Simulation summary

CuAu-type In$_{0.5}$Ga$_{0.5}$As, interstitial Ca ($\mathrm{Ca_{i}}$) diffusion, an ordered alloy, path: the lowest for long-range travel within one plane, charge +2 by r²SCAN (remark: a rival form or path lies close; not checked against measurements) => lowest principal value of the elastic dipole difference, saddle point minus orientation-averaged ground state (positive = expansive) -4.6 eV, middle eigenvalue of ΔP = P$_{saddle}$ − ⟨P$_{ground}$ state⟩, with ⟨ ⟩ the average over orientations (positive for lattice expansion) 5.4 eV, maximum eigenvalue of the elastic dipole difference P$_{saddle}$ − ⟨P$_{gs}$⟩, with ⟨ ⟩ the average over orientations (positive = expansive) 7.2 eV
AlTi (P4/mmm), self-supporting film (orientation (110), thickness 2.95 nm), indices referred to the 4-atom cell, 21 layers, both surfaces Al-terminated, 300 K, current along [1$\bar{1}$0] by PBEsol on rescaled r²SCAN geometries (remark: not checked against measurements; functionals differ widely on its moments) => width-normalized ballistic conductance 28.4 G₀/nm, Sharvin conductance per unit area 0.751 ×10¹⁵ S/m², specific ballistic conductance (G/A) divided by its bulk value 0.846, conductivity normalised by its bulk value at the same constant τ 0.764
W(110) (clean surface), C atom (in C4H10O2P; bonded to 2 H and 2 C; one of 2 alike) of reacted BuPO3H2 (split into C4H10O2P (on W) and OH (on W)), at a coverage of 0.67/nm² by RPBE ΔSCF on r²SCAN+rVV10 geometries (remark: not checked against measurements; other products may be lower) => core-level C 1s binding-energy shift (relative to C bonded to 2 H and 2 C in gaseous BuPO3H2, a mean over 2 such atoms, after adding the adsorbate-free surface's work function) -1.43 eV
Al occupying Si sites at the coincidence-lattice interface of tetragonal MoSi$_2$(110) against Ta-terminated TaN(0001) (WC structure), solute substitution for Si at a distance of 1.0 Å from the interface plane, one solute per 0.71 nm², 4:9 surface-cell coincidence, 0.1° rotation, strain on TaN 2.8% and 2.5% by r²SCAN (remark: not checked against measurements; an idealized interface, with no sites tried inside the TaN) => segregation energy relative to a substitutional site in bulk MoSi$_2$ (negative = favorable segregation) -0.26 eV
rutile TiO$_2$ with 1 Ti replaced by In and 1 by Ta in a supercell of 16 formula units, lowest-energy configuration found, relaxed to zero stress, space group Cm by r²SCAN+rVV10 (remark: not checked against measurements; the rutile cell can't hold a distortion that may lower it) => greatest distance of any O atom from its ideal site 0.18 Å
ZnO (P63mc) with Ce on 2.08% of the Zn sites (8.8×10²⁰ cm⁻³), periodic array of neutral dopants, at the undoped r2SCAN lattice, site symmetry m by r²SCAN (remark: not checked against measurements; another form is close in energy, and other methods may prefer it; the relaxation didn't fully converge) => mean bond distance between the cerium atom and its first neighbours 2.225 Å, shortest Ce nearest-neighbor distance 2.213 Å, d$_{max}$(Ce–NN) 2.252 Å, magnitude of the Ce off-centring from the lattice site 0.07 Å, magnetic moment per impurity atom 0.93 Bohr magnetons, mean NN distance d$_{NN}$ of the replaced atom (undoped host) 1.973 Å
amorphous Ga-Zn oxide (Ga:Zn = 2:1), Zn atom (bonded to 4 O; 3.24 Å from the defect) at interstitial H (charge -1; as a hydroxyl; nearest metals Ga at 2.5 Å, Zn at 2.5 Å, Ga at 2.5 Å, Ga at 2.7 Å and Ga at 2.8 Å) by HSE06 on r²SCAN geometries (remark: such values missed their lab check; a learned potential made the glass; metals trap two of the electrons) => ⁶⁷Zn quadrupole coupling constant (C_Q) 23.5 MHz
aqueous reaction with reactants CH$_3$C(O)OOH and GeF(OH)(SiH$_3$)$_2$ and products CH$_3$COOH and GeF(OH)(SiH$_3$)(OSiH$_3$), 1 M undissociated species in pure water, implicit solvent only by r²SCAN-D4/SMD//B3LYP-D4 (remark: checked against only a few measurements) => ΔG of reaction (25 °C) -440.7 kJ/mol
A-La$_2$O$_3$, Co substituting for La, charge +2, spin 3, about Cs symmetry, nucleus: La with 7 O at 2.32 to 2.69 Å, 5.98 Å from the atom with the most spin by HSE06 (remark: hardly checked against measurements for such a metal; a lower, rearranged state exists; the isotropic part lacks core polarization) => A$_{iso}$(¹³⁹La) 0.11 MHz, anisotropic HF constant b of ¹³⁹La (defined by A∥ = a + 2b) 4.72 MHz
monoclinic Hf$_{0.75}$Zr$_{0.25}$O$_2$, space group P21/c, with Si substituted on 3.12% of the cation sublattice, no applied stress, one SQS realization with cell contents Hf$_{23}$Zr$_8$SiO$_{64}$ by r²SCAN+rVV10 => Bader charge of Si (average) 3.28 e, Bader charge of Hf (average) 2.72 e, Bader charge of Zr (average) 2.68 e, Bader charge of O (average) -1.36 e
AlAs (F-43m), As on Al's site at the As core of the 30° Shockley partial, Burgers vector 1/6⟨112⟩, line along ⟨110⟩, glide plane (111), core structure: glide set, with its core atoms paired along the line, one defect per 16.1 Å of line by r²SCAN => As nearest-neighbour distance at the dislocation core (q = 0) 2.55 Å, Löwdin Q(As), core site, charge state 0 0.20 e, distance from the dislocation core center to the most stable site, q = 0 2.2 Å, excess Voronoi volume of its most stable site in the clean dislocation core, for charge state 0 7.2 %
SiH2CH3 adsorbed on Ni/Si-terminated NiSi(111) precovered with 1.7 CH2CHCH2 per nm², 1.16 nm² cell by rev-vdW-DF2 (remark: this method missed its lab check on clean surfaces) => formation energy relative to CH$_4$(g), SiH$_4$(g) and H$_2$(g) -0.70 eV, change in adsorption energy relative to the clean surface (positive = weaker binding) 0.03 eV
O vacancy filled by one H in amorphous In-Si-Zn oxide, In:Si:Zn atomic ratio 3:1:2, charge state 0, H bonded to Zn (1.58 Å) and In (2.06 Å), closest O 2.63 Å away from H by r²SCAN (remark: a learned potential made the glass) => Bader charge of the hydrogen atom -0.41 e
SiH$_3$N(CH$_3$)$_2$* → SiH$_2$N(CH$_3$)$_2$* + H* over Si-terminated TaSi$_2$(10$\bar{1}$2) in the presence of 3.9 N(CH$_3$)$_2$ per nm², surface cell area 1.53 nm² by rev-vdW-DF2 (remark: this method missed its lab check on clean surfaces' barriers; an adsorbed state may be short-lived; it may split as it lands; the layer rearranges into a higher form than its reference, and a lower one may exist; no saddle, as the path falls straight to the products; the top lies below the separated reactants or products) => energy of the highest point on the proposed path relative to the adsorbed reactant -0.03 eV
2H-MoS$_2$ (P6$_3$/mmc), pair made of C substituting for S and Cl substituting for S, 2H polytype, at the measured lattice, charge +1, C3v symmetry, local vibrational mode: the 2nd highest of 2, 2-fold degenerate by r²SCAN => change in harmonic wavenumber when the defect's carbon-12 atom is replaced by carbon-13 -22.6 cm⁻¹
beta-Si3N4 (P63/m), Ge on Si's site next to Hf on Si's site, net spin 0 μB at charge 0 and 1 μB at charge -1 by HSE06 (remark: one charge is never the lowest (negative U); the pair isn't bound at some charges; such values missed their lab check) => Franck–Condon energy E$_{FC}$ in final charge state 0, from the ground-state geometry of initial charge state -1 1.07 eV, HR factor, q = 0, starting at the q = -1 geometry 25, effective phonon energy ħΩ in charge state 0, along the 0/-1 configuration coordinate 36 meV, Franck–Condon energy E$_{FC}$ in final charge state -1, from the ground-state geometry of initial charge state 0 0.86 eV, HR factor, q = -1, starting at the q = 0 geometry 21, effective phonon energy ħΩ in charge state -1, along the 0/-1 configuration coordinate 34 meV